Calculated properties

r2SCAN predicts that interstitial B at the coincidence interface of tetragonal MoSi2(110) with O-terminated α-quartz SiO2(0001) (most favorable segregation site, 1 solute per 1.59 nm², supercell with 9:7 surface cells, rotation angle 19°, in-plane strains in SiO2 of 4.4% and 4%) (remark: an idealized interface, with no sites tried inside the SiO2; the partner has distorted) has a nearest Si neighbor distance of the B solute of 1.94 Å, a nearest Mo neighbor distance of the B solute of 2.03 Å, a Bader charge of the B solute of -1.16 e and a Voronoi volume of the B solute of 11.8 Å3.